Calculated properties

* Ag_Zr substitutional defect in amorphous Ru50Zr50, site-averaged: PBEsol on r²SCAN geometries (remark: the same calculation in r2SCAN missed its lab check; a learned potential made the glass; some hops end in hardly any well; only 1 site gave a value; sites were chosen for an easy hop of the host's atom) Q − Q_self for the vacancy hop, with Zr as the self-diffusing atom (barrier difference less binding) 0.05 eV
* In on Zr's site in amorphous Cu50Zr50, mean over sites: PBEsol on r²SCAN geometries (remark: the same calculation in r2SCAN missed its lab check; a learned potential made the glass; only 1 site gave a value; sites were chosen for an easy hop of the host's atom) Q − Q_self for the vacancy hop, with Zr as the self-diffusing atom (barrier difference less binding) 0.26 eV